DFT results

second transition state in the aqueous cleavage of the Si-H bond of Si(OSiH3)2(SiH3)-H (a cluster model of silicon's native oxide) by HF2⁻ with NH4⁺, 3 further explicit waters, etchant at 1 mol/L, its parts already together, associative path; at this point: Si-H breaks and H transfer
functional: B3LYP-D4/C-PCM
distance between the central Si and the leaving H: 1.869 Å
magnitude of the imaginary frequency ν‡: 314 cm⁻¹